{"formula": "monoclinic Na₂MgZr₂Se₆", "sg": "C2/m", "xc": "r2SCAN+rVV10", "mean atoms-in-molecules (AIM) charge on Na [e]": 0.86, "mean atoms-in-molecules (AIM) charge on Mg [e]": 1.69, "mean atoms-in-molecules (AIM) charge on Zr [e]": 2.09, "mean atoms-in-molecules (AIM) charge on Se [e]": -1.26}
{"formula": "monoclinic NpSe₂I₂", "sg": "C2/m", "xc": "r2SCAN+rVV10", "magnetic moment per atom [Bohr magnetons per atom]": 0.00}